Calculations on BaV13O18 in R-3 with HSE06 yield an E_f of -2.72 eV/atom.
Calculations on ScMnFe in Cmcm with r2SCAN yield an elastic shear modulus of 54 GPa and a Young's modulus (Y) of 129 GPa.
With r2SCAN, we obtain for Mo3Mn2Ru4Zn2Al in I4/mmm (remark: the magnetic order is undecided) a magnetic moment per atom of 0.25 Bohr magnetons per atom.
With r2SCAN, we obtain for TaGaC in P3m1 a D_calc of 10.90 g/cm3, an energy above the convex hull of competing phases of 55 meV atom⁻¹, a crystal binding energy relative to isolated atoms of 6.54 eV/atom and a D(E_F) of 0.31 per eV per atom.